Compound & Case & Method & Remark & Adsorption energy E$_{ads}$ (negative = exothermic) [eV] \\
\hline
CF3COOH adsorbed on amorphous SiO2 with 4.1 OH per nm² & coverage 0.69 per nm², intact & rev-vdW-DF2//r2SCAN+rVV10 & the same calculation in r2SCAN+rVV10 missed its lab check; one small patch, and a learned potential made the glass; the surface is metastable, as it has a lower form & -0.92 \\